Crystal & Space group & Functional & Result \\
\hline
In$_{4}$AlP$_{5}$ & R3m, no. 160 & PET-MAD-S 1.6 (machine-learned potential) & stiffness matrix element C44 28.58 GPa \\
Sc$_{2}$Ga$_{2}$AlN$_{5}$ & R-3m, no. 166 & MACE-MPA-0 (machine-learned potential) & stiffness matrix element C44 99.09 GPa; Poisson's ratio (Voigt–Reuss–Hill average) 0.276; longitudinal wave velocity of the polycrystalline aggregate 8.284 km s⁻¹; polycrystalline transverse sound velocity 4.609 km s⁻¹; elastic Debye temperature θ$_{D}$ 705.4 K \\